DFT results

| Formula | Case | Method | Remark | pre-reaction adsorption energy (negative = favorable) [eV] | E_rxn (non-interacting products minus non-interacting reactants) [eV] | ΔE_rxn from isolated reactants to adsorbed products (before desorption) [eV] | E_des of the gaseous product [eV] |
|---|---|---|---|---|---|---|---|
| (101)-oriented α-cristobalite SiO2 with 4.9 single surface silanol groups per square nanometer | etch step (*NH)SiF2(CH3) + H2O(g) → *NH2 + SiF2(CH3)(OH)(g) (H2O breaking the last Si-N back bond), computational cell spanning 1.63 nm² in the surface plane | rev-vdW-DF2//r2SCAN+rVV10 | not checked against measurements | -0.64 | -0.25 | -0.66 | 0.41 |